First-principles data

Task: estimate the TASK result for an O vacancy near the o-Hf0.5Zr0.5O2(100)/a-SiO2 interface (in o-Hf0.5Zr0.5O2, 1.8 Å away from interface 1) (remark: one site in one model; a metastable level in HSE06; the same calculation in HSE06 missed its lab check).
Answer: (+1/0) charge transition level above the VBM of orthorhombic Hf0.5Zr0.5O2 3.56 eV, (0/-1) charge transition level above the VBM of orthorhombic Hf0.5Zr0.5O2 4.94 eV and (-1/-2) charge transition level above the VBM of orthorhombic Hf0.5Zr0.5O2 4.69 eV

Q: What does TASK give for interstitial H in the near-interface region of a pseudomorphic In0.5Ga0.5As/InP(001) heterostructure (8.9 Å into In0.5Ga0.5As off interface 1, relaxed to 1 As bond(s) at charge +1 and to 1 Ga bond(s) at charge -1) (remark: one site in one model; a metastable level in HSE06; the same calculation in HSE06 missed its lab check)?
A: The thermodynamic charge-state transition energy (0/-1) from the valence band top of In0.5Ga0.5As is 0.31 eV.

Q: What does HSE06 ΔSCF on r²SCAN+rVV10 geometries give for a C atom (bonded to H and 2 C; one of 5 alike) of intact adsorbed aniline on clean surface of Al2O3 in the amorphous phase (surface coverage 0.90 nm⁻²) (remark: not checked against measurements; one small patch, and a learned potential made the glass)?
A: The core-level C 1s binding-energy shift relative to C bonded to H and 2 C in gaseous aniline, a mean over 5 such atoms is 0.95 eV.

Task: estimate the HSE06 on r²SCAN geometries result for an O atom (bonded to 3 In and 1 Ga; 3.47 Å from the defect) at an O vacancy with one H 2.6 Å away (charge -1; as H on metal; the missing O was bonded to 3 In; the metals nearest to the vacant site are In at 1.7 Å, In at 1.8 Å, In at 2.3 Å, In at 3.1 Å and Ga at 3.4 Å) in amorphous 2:1:1 indium-gallium-zinc oxide (remark: such values missed their lab check; a learned potential made the glass; it may ionize in a larger cell; metals trap two of the electrons, and in HSE06 such forms are almost never as stable as charge +1).
Answer: nuclear quadrupole coupling constant C_Q of ¹⁷O -1.33 MHz

Q: What does HSE06-D3(BJ)//r²SCAN+rVV10 give for the etch step (*N)2(*NH)SiCl + H2O(g) → (*N)(*NH)SiCl(OH) + *NH (H2O breaking the Si-N back bond (to *N)) on β-Si3N4(0001) with 6.0 Cl and 6.0 NH per nm² (1.50 nm² cell) (remark: one edge is a state of the slab's back)?
A: The theoretical band gap of the thin slab before the reaction step, including surface states is 4.97 eV, the HOMO level of the slab before the etch step (E_vac = 0) is -7.06 eV, the slab conduction band minimum (CBM) including surface states, relative to vacuum, before reaction is -2.09 eV and the theoretical electronic gap of the thin slab model with surface-bound products, counting surface states is 5.00 eV.

Task: estimate the r²SCAN with HSE06 band edges result for a chromium substitutional on magnesium (Cr_Mg) in ordered Mg0.25Zn0.75Se (#215) (ordered compound, μi set to the pure elements) (remark: not checked against measurements).
Answer: defect formation energy E^f for a mid-gap Fermi level 2.25 eV and stable charge state q at midgap EF 0.00 e

Task: estimate the DD-r²SCAN result for In on Ga's site next to interstitial Ga in beta-Ga2O3 (C2/m) (in its lowest form at each charge) (remark: not checked against measurements).
Answer: minimum principal component of the elastic dipole tensor, charge state +3, Fermi level at the valence band maximum (positive for expansion) 14.5 eV, P2 (principal elastic dipole components ordered P1 ≤ P2 ≤ P3, positive = expansive), q = +3, EF = E_VBM 21.7 eV and highest principal component of the elastic dipole tensor, P_max (charge state +3, Fermi level at the valence band maximum, positive for expansion of the host) 32.4 eV

Q: What does harmonic transition-state theory on RPBE//rev-vdW-DF2 give for *N2H4 → *NH2NH + *H on CO*-precovered Mo(110), 12.5 CO* nm⁻² (in-plane cell area 1.12 nm²) (remark: the reactant is unbound in this method, so this means little)?
A: The log10 k_fwd (s⁻¹) at 200 °C is 0.6, the log10 k_fwd (s⁻¹) at 300 °C is 2.8 and the log10 k_fwd (s⁻¹) at 400 °C is 4.4.

Task: estimate the RPBE//rev-vdW-DF2 result for the reaction SiBr3CH3* → SiBr2CH3* + Br* on Si-terminated hexagonal MoSi2(10-11) (remark: not checked against measurements; the surface itself rearranges).
Answer: ΔrE for separately adsorbed species -0.48 eV

Q: What does rev-vdW-DF2 give for the band of the rock of CH3 bonded to Pt (6 modes per cell) at the reacting site after the step Pt(MeCp)Me3 → C9H15Pt* + H* (Pt(MeCp)Me3 dissociates at a C-H bond of the ring's methyl) on bare Ir(111) (1.0 nm² cell) (remark: not checked against measurements; the product may have lower forms)?
A: The integrated IR absorption intensity per cell, polarised along the surface normal is 15 km/mol.

Q: What does RPBE on rescaled r²SCAN geometries give for the Co-Cl pair (Co on Cu's site and Cl on Cu's site) in Cu (#225) (2.37 Å pair in a 108-site cell, parent sites 2.53 Å apart, 4 host atoms common to both first shells) (remark: the same calculation in r2SCAN missed its lab check on indium's pairs in Cu and Ag)?
A: The binding energy (positive for attraction) is 0.035 eV.

Task: estimate the HSE06 result for the strontium–vacancy complex (Sr_Hf–Vac_O) in monoclinic HfO2 (3-fold Hf-coordinated O site, mean distance 2.08 Å, total magnetic moment 0 μB for q = +2 and 1 μB for q = +1, metastable configuration for q = +1) (remark: one charge is never the lowest (negative U); such values missed their lab check).
Answer: Franck–Condon energy EFC in final charge state +2, from the ground-state geometry of initial charge state +1 1.30 eV, Huang-Rhys parameter for charge state +2, from the relaxed geometry of charge state +1 42, effective phonon energy ħΩ in charge state +2, along the +2/+1 configuration coordinate 26 meV, Franck–Condon energy EFC in final charge state +1, from the ground-state geometry of initial charge state +2 1.27 eV, Huang-Rhys parameter for charge state +1, from the relaxed geometry of charge state +2 39 and effective phonon energy ħΩ in charge state +1, along the +2/+1 configuration coordinate 28 meV

Q: What does r²SCAN+rVV10 give for a neutral As atom on N's site in H-covered AlN(000-1) (three in four outer atoms covered by H, A = 1.00 nm²) (remark: this method missed its lab check; includes a rearrangement of the surface)?
A: The segregation energy from the fifth atomic layer to the top atomic layer (a covered site) (negative if favourable) is -1.55 eV, the segregation energy from the fifth atomic layer to the top atomic layer (a threefold site) (negative if favourable) is -3.10 eV and the third-layer segregation energy relative to the fifth layer, negative if favourable is -0.15 eV.

Task: estimate the r2SCAN result for an O atom (neighbours Ga at 2.01 Å (which has 4 O), Zn at 2.05 Å (4 O), Zn at 2.06 Å (4 O), In at 2.23 Å (6 O); 2.28 Å from the defect) at an O vacancy (charge +2; the missing O was bonded to 2 Ga and 2 Zn; nearest metals Ga at 1.7 Å, Zn at 2.1 Å, Ga at 2.5 Å, Zn at 2.7 Å and Ga at 3.1 Å) in amorphous InGaZnO4 with a low mass density of 4.75 g cm⁻³ (remark: such values missed their lab check; a learned potential made the glass; includes a lasting rearrangement of the glass; the sign means little, as η is near 1).
Answer: nuclear quadrupole coupling constant C_Q of ¹⁷O 3.99 MHz and quadrupolar asymmetry 0.88

Task: estimate the PBEsol result for the band of the antisymmetric Si-C stretch of CH3 bonded to Si (mixed with the rock of CH3 bonded to Si; one mode per cell) at the reacting site after the step SiMe3(NMe2) → SiMe3* + NMe2* on Ge(100)-p(2×2) (clean, buckled dimers) (in-plane cell area of 1.3 nm²) (remark: the product may have lower forms).
Answer: wave number (harmonic) 677 1/cm

Task: estimate the PBEsol result for Mg in fcc Rh: grain-boundary diffusion, Σ9 (221)[1-10] symmetric tilt (remark: the same calculation in r2SCAN missed its lab check).
Answer: E_seg relative to the most stable bulk Rh site (negative = bound) -0.17 eV